Computed values

rhombohedral ordered Mg0.8Hg0.2S (R3m), Li on the Mg site (Li(Mg)), position 3a, x/a = 0, y/b = 0, z/c = 0 by r²SCAN with HSE06 band edges -> number of unpaired electrons in the 0 charge state 1, number of unpaired electrons in the -1 charge state 0.00
cubic ordered Cd0.75Zn0.25Se (P-43m), Zn-on-Cd antisite (Zn(Cd)), under the most favorable growth conditions for the defect by r²SCAN+rVV10 with HSE06 band edges -> defect formation energy at mid-gap 0.04 eV